First-principles data

| compound | symmetry | system | functional | remark | γ_surf [J m-2] | expt. |
|---|---|---|---|---|---|---|
| Al3CuIrNi(1 1 0) surface | P4mm | 8.4 Å thick film | DFT (PBE) | - | 1.42 | - |
| rock-salt PbTe | Fm-3m | (001) surface, 12.9 Å film | TPSS | doubtful: it includes the strain energy of another functional's geometry | 0.15 | - |
| Al2AsGaSr(11-20) surface | P3m1 | 8.5 Å thick film | DFT (PBEsol) | - | 0.65 | - |
| Al4CuRh(1 0 0) surface | I422 | 6.0 Å thick film | PET-OMAD-S (machine-learned potential) | - | 1.69 | - |
| NaScSi2O6 | C2/c | (001) surface, 5.1 Å film | DFT (PBEsol) | - | 1.35 | - |
| C3NbTa2(10-10) surface | P-3m1 | 10.9 Å thick film | MACE-MPA-0 (machine-learned potential) | - | 2.94 | - |
| As2BaCoNi(1 0 0) surface | I-4m2 | 4.0 Å thick film | SevenNet-l3i5 (machine-learned potential) | - | 0.62 | - |
| ordered W0.5Mo0.5Si2(1 0 0) surface | C2/m | 15.7 Å thick film | DFT (PBE) | - | 2.39 | - |
| tungsten digermanide (WGe2) | I4/mmm | (0 0 1) slab, 8.2 Å thick film | DFT (PBE) | doubtful: it includes the strain energy of another functional's geometry | 1.39 | - |
| hexagonal close-packed aluminum(11-20) surface | - | 4.3 Å thick film | PET-OMAD-S (machine-learned potential) | - | 1.12 | Al (Fm-3m): mean surface energy = 1.14 J/m² (in ultra high vacuum or helium) |
| AuInSn2(1 1 0) surface | P4/mmm | 7.3 Å thick film | DFT (PBE) | doubtful: it includes the strain energy of another functional's geometry | 0.28 | - |
| MgPb(1 0 0) surface | Pmma | 10.7 Å thick film | DFT (PBE) | doubtful: it includes the strain energy of another functional's geometry | 0.34 | - |
| cadmium indium selenide (CdIn2Se4) | I-42m | (1 0 1) slab, 5.3 Å thick film | revTPSS | doubtful: it includes the strain energy of another functional's geometry | 0.39 | - |
| Nb2WCN2 | P3m1 | (11-20) surface, 4.4 Å film | r2SCAN meta-GGA | doubtful: it includes the strain energy of another functional's geometry | 3.34 | - |
| ordered NbAs0.5P0.5(0 1 0) surface | Imm2 | 5.1 Å thick film | DFT (PBEsol) | - | 2.80 | - |
| h-magnesium oxide(0001) surface | P6_3/mmc | 12.7 Å thick film | rigid-ion Morse (force field) | - | 0.88 | MgO (Fm-3m): mean surface energy = 1 J/m² (298 K, in vacuum or inert gas) |
| hexagonal tantalum disilicide(0001) surface | - | 6.6 Å thick film | DFT (PBE) | - | 2.33 | - |
| TiW4(0 0 1) surface | C2/m | 8.2 Å thick film | DFT (PBE) | doubtful: it includes the strain energy of another functional's geometry | 3.73 | - |
| As2BaCa2(1 0 0) surface | Cmc2_1 | 4.6 Å thick film | WC | doubtful: it includes the strain energy of another functional's geometry | 0.70 | - |
| MnP-type NiSi | Pnma | (001) surface, 8.5 Å film | DFT (PBE) | - | 1.90 | - |
| Cl4MnNa2(0 1 0) surface | Pbam | 18.1 Å thick film | DFT (PBE) | - | 0.22 | - |
| Al2Ru(1 0 0) surface | I4/mmm | 7.9 Å thick film | TPSS | doubtful: it includes the strain energy of another functional's geometry | 2.73 | - |
| CoCu(11-20) surface | R-3m | 7.5 Å thick film | SevenNet-0 (machine-learned potential) | - | 1.93 | - |
| β-tin(1 0 0) surface | - | 8.9 Å thick film | SevenNet-l3i5 (machine-learned potential) | - | 0.25 | Sn (I41/amd): mean surface energy = 0.685 J/m² (solid-vapour, at the melting point) |